Within r2SCAN+rVV10, C11H13NO [#4] is found to have an n-type DOS effective mass of 6.8 mₑ, a NC (300 K) of 4.4e+20 cm⁻³, a ΔE to next CB of 0.00 eV, a mh of 4.9 mₑ, a hole density-of-states effective mass of 4.1 mₑ and a Nv at room temperature of 2.1e+20 cm⁻³. Within r2SCAN+rVV10, SrInP [#156] is found to have an n-type DOS effective mass of 1.5 mₑ, a NC (300 K) of 4.4e+19 cm⁻³, a ΔE to next CB of 0.32 eV, a mh of 0.26 mₑ, a hole density-of-states effective mass of 0.38 mₑ and a Nv at room temperature of 5.8e+18 cm⁻³.